DFT results

Task: estimate the r²SCAN ΔSCF result for Y on Zr's site next to Y on Zr's site in HfZrO4 in Pc (polar orthorhombic phase, Hf and Zr in alternate (001) planes, charge 0, atom: Y with 8 O at 2.11 to 2.91 Å, part of the defect) (remark: such values missed their lab check, which had only other elements).
Answer: Y 3d XPS chemical shift vs. Y on the Hf site (q = -1) 0.29 eV, Y 3d initial-state CLS vs. Y_Hf (q = -1) 0.29 eV and core-hole screening contribution to the Y 3d binding-energy shift with respect to substitutional Y_Hf with charge -1 0.00 eV

Q: What does PBEsol ΔSCF on r²SCAN geometries give for interstitial O next to a Zr dopant on an Y site (O_i–Zr_Y) in cubic Y2O3 (charge +1, on the Y site with 6 O at 2.25 to 2.33 Å, atom: Y with 7 O at 2.24 to 2.50 Å, 2.4 Å from the defect) (remark: such values missed their lab check, which had only other elements)?
A: The Y 3d core-level shift relative to the same site in the perfect crystal is 0.54 eV and the Y 3d core-level binding energy shift relative to the average over Y sites in the perfect crystal is 0.52 eV.

Q: What does PBEsol ΔSCF on r²SCAN geometries give for an Y dopant on a La site next to an Y dopant on a La site (YLa–YLa) in A-type La2O3 (charge 0, atom: Y with 7 O at 2.24 to 2.74 Å, part of the defect) (remark: such values missed their lab check, which had only other elements)?
A: The Y 3d XPS chemical shift vs. Y on the La site (q = 0) is -0.03 eV.

Q: What does HSE06 ΔSCF on r²SCAN geometries give for a F interstitial defect next to an Y dopant on a Hf site (F_i–Y_Hf) in monoclinic HfO2 (charge -2, atom: Y with 7 O at 2.19 to 2.42 Å and 1 F at 2.43 Å, part of the defect) (remark: such values missed their lab check, which had only other elements)?
A: The Y 3d XPS chemical shift vs. Y on the Hf site (q = -1) is 0.13 eV.